formula & symmetry & case & method & remark & result \\
\hline
PbO & - & sheet & DFT-PBEsol & doubtful: it includes the strain energy of another functional's geometry & E$_f$ -1.05 eV atom⁻¹ \\
hexagonal LaCu$_2$ & P6/mmm & at 2 GPa & DFT-PBEsol & without LO-TO splitting & highest optical phonon frequency at Γ 217 1/cm \\